Simulation summary

GGA-PBEsol predicts that Ga2 In1 Se4 in P-42m (biaxially strained by +1.2% in the (100) plane) has a volume of 27.0 Å^3/atom.

r²SCAN gives Al2 Cu2 Nb2 Ni1 Pt1 in P-4m2 a volume of 14.3 Å^3/atom.

r²SCAN gives C2 Ir1 La1 in P4_1 a volume of 15.3 Å^3/atom.

HSE predicts that As4 Ba3 Cu2 Mg2 in P-3m1 (ε_[11-20] = +1%, uniaxial) has a volume of 26.1 Å^3/atom.